DFT results

Crystal  Case  Method  Remark  Result
CH adsorbed on Rh(211) precovered with 5.6 C per nm²  1.07 nm² cell  optB88-vdW//rev-vdW-DF2  the same calculation in rev-vdW-DF2 missed its lab check on clean surfaces; the layer rearranges into a lower form than its reference  formation energy ΔE$_{f}$ with respect to gaseous CH$_{4}$ and H$_{2}$ 0.77 eV; change in E$_{ads}$ with respect to the pristine surface (positive = less strongly bound) 0.12 eV
Ru(CO)3 adsorbed on Al/Ru-terminated RuAl(110)  -  rev-vdW-DF2  this method missed its lab check  formation energy ΔE$_{f}$ with respect to solid ruthenium and gaseous CH$_{4}$, H$_{2}$O and H$_{2}$ 3.35 eV
cyclo[CH(O)CHCH$_{2}$CH$_{2}$CHCH](ads) on Ir(100)  -  rev-vdW-DF2  this method missed its lab check  E$_{f}$ [H$_{2}$O(g)/CH$_{4}$(g)/H$_{2}$(g) reference] 4.32 eV
CH$_{3}$O adsorbed on Mo(321) already carrying 7.2 Cl adatoms per square nanometre  supercell area of 1.11 nm²  rev-vdW-DF2  this method missed its lab check on clean surfaces  E$_{f}$ [CH$_{4}$(g)/H$_{2}$O(g)/H$_{2}$(g) reference] -0.41 eV; change in E$_{ads}$ with respect to the pristine surface (positive = less strongly bound) 0.42 eV
interstitial H near the SiO$_{2}$/4H-SiC interfaces on both polar faces (model 3)  4.9 Å into the 4H-SiC from interface 1, the Si face, (0001), of 4H-SiC against SiO2, bonded to 1 C + 1 Si at charge +1, bonded to 3 Si at charge -1, Fermi level at the VBM of 4H-SiC, against H2 molecules  HSE06  one site in one model; not checked against measurements  defect formation energy in charge state +1 0.54 eV; defect formation energy in charge state 0 2.97 eV; defect formation energy in charge state -1 4.21 eV
AlCp adsorbed on Al-terminated NiAl(100)  -  RPBE//rev-vdW-DF2  the same calculation in rev-vdW-DF2 missed its lab check; an adsorbate's ring lies on the surface, and has nearly left its metal  formation energy (against AlCp(g)) -1.37 eV; formation energy with Al(s), CH$_{4}$(g) and H$_{2}$(g) as reference states 5.85 eV